Computed values

* rhombohedral AlF3, Pb incorporated on the Al sublattice (Pb_Al): DD-RSH-CAM (remark: spin-orbit coupling matters here, and is left out; the host's gap may be too wide; this method missed its lab check) (0/+) thermodynamic transition level above the valence band edge 7.90 eV, donor ionization energy (0/+) 7.63 eV, acceptor ionization energy (-/0) 8.54 eV, (-/0) thermodynamic transition level below the conduction band edge 6.98 eV
* monoclinic ZrO2 in P21/c, no. 14, Mg–C complex (Mg_Zr–C_O), charge +1, spin 1/2, on the O site with 3 Zr at a mean 2.09 Å, about C1 symmetry, nucleus: Zr with 7 O at 2.05 to 2.30 Å, 3.0 Å from the atom with the most spin: r2SCAN on HSE06 geometries (remark: this charge is never the stable one; the isotropic part lacks core polarization; in a test radical the isotropic part was over 25% off the all-electron value) ⁹¹Zr anisotropic hyperfine coupling constant b (A∥ = a + 2b) -3.11 MHz
* Ga on Ru's site in amorphous Ru80P20, mean over sites: RPBE on r2SCAN geometries (remark: the same calculation in r2SCAN missed its lab check; a learned potential made the glass; some hops end in hardly any well; sites were chosen for an easy hop of the host's atom) difference in vacancy-mediated diffusion activation energy from Ru self-diffusion, taken as barrier difference less vacancy binding energy -0.82 eV
* product complex for the gas-phase ligand-exchange reaction HfF4 + SiH2I2 → HfF3I + SiH2FI, singlet: ωB97X-D3(BJ) d(Si–F) for the bond formed by the reaction 1.65 Å, bond order (Mayer) of the Si–F bond formed on going from reactants to products 0.88